Compound  System  Theory  Bond distance d(N–H) for the H with the most positive atomic charge [Å]  ZPVE [kJ mol⁻¹]  Ruthenium coordination number (CN)
aqueous species Ru(C₂H₈N₂)₃³⁺  octahedral, doublet, ligand bound by 6 amine N; ligand, in any protonation state: ethylenediamine  B3LYP-D4/C-PCM with no outer waters  1.026  925.8  6